Computed values

## wurtzite-structure GaN with 16.7% of its cation sites occupied by Sc, (0001) film, +2% biaxial strain, one Ga40Sc8N48 SQS, single-domain
r²SCAN+rVV10 results
remark: not checked against measurements
piezoelectric stress constant e33: 1.68 C m⁻²
piezoelectric stress constant e31: -0.35 C m⁻²
piezoelectric stress constant e15: -0.18 C m⁻²
effective e31 of a clamped film: -1.02 C m⁻²

## polar orthorhombic ZrO2 with Ti substituting for 3.12% of the cations, cell and ions relaxed to zero stress, single Zr31TiO64 SQS cell, single-domain state, 1 along the long axis, 3 along P measured from the fluorite phase
DFT (LDA) results
remark: not checked against measurements
piezoelectric stress constant e33: -1.85 C m⁻²
piezoelectric stress constant e31: -1.44 C m⁻²
piezoelectric stress constant e32: -1.85 C m⁻²
piezoelectric stress constant e15: -0.25 C m⁻²
piezoelectric stress constant e24: 0.80 C m⁻²

## polar orthorhombic ZrO2 with Ce substituting for 6.25% of the cations, one Zr30Ce2O64 quasi-random supercell as a single-domain (111) film, equibiaxial strain of 0%, Voigt axes set with 1 on the long axis and 3 on the polarization vector counted from the fluorite structure
DFT-PBEsol results
remark: not checked against measurements
piezoelectric stress constant e33: -1.61 C m⁻²
piezoelectric stress constant e31: -1.49 C m⁻²
piezoelectric stress constant e32: -1.77 C m⁻²
piezoelectric stress constant e15: -0.21 C m⁻²
piezoelectric stress constant e24: 0.78 C m⁻²

## wurtzite-structure GaN with 50% of its cation sites occupied by Sc, (0001) film, 0% biaxial strain, one Ga24Sc24N48 SQS, single-domain
DFT (r2SCAN) results
remark: not checked against measurements
piezoelectric stress constant e33: 2.52 C m⁻²
piezoelectric stress constant e31: -0.57 C m⁻²
piezoelectric stress constant e15: -0.17 C m⁻²
effective e31 of a clamped film: -2.62 C m⁻²